We ran hybrid DFT (HSE06) on the (010) surface of Mn6Co5Ga (space group Cmmm) (6.0 Å film) and found that its work function is 3.97 eV.
We ran r²SCAN+rVV10 on the (110) face of PdAuIn2 (space group Fm-3m, No. 225) (7.0 Å film) and found that its work function is 4.55 eV.
We ran r²SCAN+rVV10 on the (100) face of Sr2Sb (space group I4/mmm, No. 139) (12.4 Å film) and found that its work function is 2.67 eV.
We ran DFT-PBEsol on the (10-11) face of Hf6Zn7 (space group R-3m, No. 166) (4.4 Å film) and found that its work function is 3.68 eV.
When the (101) face of Zr5Ag (space group P4/mmm, No. 123) (12.2 Å film) is calculated with DFT-PBEsol, the work function is 3.50 eV.
When a (110)-cut slab of MnRhTe (about 11 Å thick (on the ordered crystal's own axes)) is calculated with vdW-DF2, the work function is 4.67 eV.
We ran vdW-DF-cx on the (101) face of Sc5IrPt4 (space group P4/mmm, No. 123) (12.8 Å film) and found that its work function is 3.08 eV.
We ran DFT-PBEsol on the (10-10) face of Y2CuAl3 (space group P63/mmc, No. 194) (4.8 Å film) and found that its work function is 3.23 eV.
When the (11-20) face of Cu6Al (space group R-3m, No. 166) (6.5 Å film) is calculated with r²SCAN+D3(BJ)-ATM, the work function is 4.36 eV.
When the (0001) face of CoAl3 (space group P63/mmc, No. 194) (11.2 Å film) is calculated with DFT-PBEsol, the work function is 3.73 eV.
When the (101) face of Zr2Ni2Ag (space group P4/mbm, No. 127) (8.9 Å film) is calculated with hybrid DFT (HSE06), the work function is 3.44 eV.
When the (001) surface of SrMgGe3 (space group Cmcm) (4.0 Å film) is calculated with DFT-PBEsol, the work function is 3.76 eV.
We ran MS-B86bl on the (100) face of LaAg4Al2 (space group I4/mmm, No. 139) (3.5 Å film) and found that its work function is 4.07 eV.
We ran DFT (r2SCAN) on the (0001) face of CrRh3 (space group P63/mmc, No. 194) (6.3 Å film) (remark: doubtful) and found that its work function is 4.92 eV.
When the (10-10) face of Hf3Co2Au3 (space group P-62m, No. 189) (12.0 Å film) is calculated with hybrid DFT (HSE06), the work function is 3.80 eV.
When the (010) face of Y7Pd2S2 (space group Imm2, No. 44) (14.9 Å film) is calculated with DFT (r2SCAN), the work function is 3.62 eV.
We ran DFT (r2SCAN) on a (110)-cut slab of La2Sc (about 10 Å thick, with Ag for the outermost La) and found that its work function is 3.45 eV.
When the (0001) face of MoPt3Ni3 (space group P63/m, No. 176) (6.4 Å film) is calculated with vdW-DF2, the work function is 5.60 eV.
When the (010) face of FePd5 (space group Cmmm, No. 65) (22.9 Å film) is calculated with DFT (r2SCAN), the work function is 4.83 eV.
We ran DFT (r2SCAN) on the (001) face of ZrIr4Sn6 (space group I-42m, No. 121) (9.6 Å film) and found that its work function is 4.69 eV.
When the (110) surface of MnAl4 (space group I4/m) (4.4 Å film) is calculated with TASK (remark: doubtful), the work function is 4.04 eV.
We ran MS-PBEl on the (001) face of Sc3SiSe2 (space group Immm, No. 71) (11.5 Å film) and found that its work function is 2.85 eV.
We ran PBEsol+SOC on a (001)-cut slab of yttrium monosulfide (YS) (about 11 Å thick, with Mn for the outermost Y) and found that its work function is 4.31 eV.
When a (10-10)-cut slab of TiNbNi2Zn2 (about 15 Å thick, with Pt for the outermost Ni) is calculated with hybrid DFT (HSE06), the work function is 4.91 eV.
We ran hybrid DFT (HSE06) on a (10-11)-cut slab of IrPd2Sn4 (about 11 Å thick (on the ordered crystal's own axes)) and found that its work function is 4.29 eV.
When the (111) surface of Hf6In2S (space group Fm-3m) (5.3 Å film) is calculated with DFT (r2SCAN), the work function is 4.22 eV.
We ran hybrid DFT (HSE06) on the (010) face of Ti2RuCoSi2 (space group Pmn21, No. 31) (12.2 Å film) and found that its work function is 4.88 eV.
We ran optB88-vdW on the (001) surface of CaPdAs2 (space group Cmcm) (6.9 Å film) and found that its work function is 4.29 eV.
When the (110) face of AgBi2F8 (space group C2/m, No. 12) (3.5 Å film) is calculated with DFT (r2SCAN), the work function is 6.68 eV.
When the (010) face of La2In (space group Pnma, No. 62) (11.1 Å film) is calculated with hybrid DFT (HSE06), the work function is 3.11 eV.
When the (101) face of VIr3In2 (space group P4/mmm, No. 123) (11.2 Å film) is calculated with DFT-PBEsol, the work function is 4.40 eV.
We ran v2-sregTM on the (010) face of Ti3V2C5 (space group C2/m, No. 12) (8.4 Å film) and found that its work function is 4.20 eV.